Simulation summary

When Ru_{Ir} (site 2 of 3) in orthorhombic Y2FeIr4P3 [C222] (1 out of 12) is calculated with DFT-HSE06, the D(E) averaged from about 0.4 eV below to about 0.4 eV above E_F is 0.241 states/eV per atom, the spin polarization near the Fermi level is -18.34 %, the total magnetization of the cell is 8.097 μB and the maximum local spin moment is 3.104 μB.
When the (10-10) surface of MgCd2Se3 [P-3m1] (10.3 Å film) is calculated with DFT (LDA), the calculated lowest direct bandgap is 0.383 eV.